Within PBEsol, randomly distributed N interstitials in cubic nickel monoaluminide (Pm-3m) (6.1 per 100 lattice sites) is found to have a typical nearest-neighbour N–N separation of 3.15 Å, a typical interatomic distance from nitrogen to the closest aluminum atom of 1.92 Å, a typical interatomic distance from nitrogen to the closest nickel atom of 1.88 Å, a typical nearest-neighbour Al–Al separation of 2.79 Å, a typical interatomic distance from aluminum to the closest nickel atom of 2.41 Å and a typical nearest-neighbour Ni–Ni separation of 2.74 Å.